First-principles data

tetragonal ordered RuGe₀.₅Si₀.₅ [P4/mmm] was studied in DFT (r2SCAN), where its lowest ω_opt(Γ) (< 0 if imaginary) equals 133.4 cm^-1.
Within DFT-PBE, monoclinic SnSi₂O₆ [C2] is found to have a calculated density of 3.364 g/cm^3, a mean NN distance of 1.676 Å, a unit-cell edge length a of 9.354 Å, a lattice parameter b of 4.962 Å, a cell parameter along the c axis of 5.762 Å and a lattice angle β of the conventional cell of 90.66 deg.